Calculated properties

Task: estimate the HSEsol result for LaLi3O3 [R-3].
Answer: total magnetic moment per atom 0.00 μB per atom

Task: estimate the DFT-PBE result for MnRb3O4 [Cmc2_1].
Answer: total magnetic moment per atom 0.00 μB per atom